1. ordered Hg0.125Zn0.875Se [P3m1, #156]: TASK orientationally averaged effective hole mass (harmonic average) 0.492 m_e
2. BaLa2Ir [R3m]: MS-B86bl E_f -0.41 eV per atom
3. InGa2P3 [Cmc21, #36], +2.4% isotropic strain within the (100) plane: DFT (PBEsol) (remark: doubtful) orientationally averaged electronic relative permittivity ε_r,∞ 11.05, long-wavelength index of refraction (isotropic average) 3.324
4. Pb2LaS3 [P-3m1, #164]: r2SCAN meta-GGA ρ 6.519 g/cm³, avg. NN distance r_NN 2.947 Å, a 4.404 Å, cell parameter along the c axis 9.851 Å, mean distance d_avg of the 6 nearest atoms from the Pb site 3.077 Å